Calculated properties

When NaLiScSbS4 in P2/m is calculated with vdW-DF-C09, the calculated direct gap Eg,dir is 1.496 eV.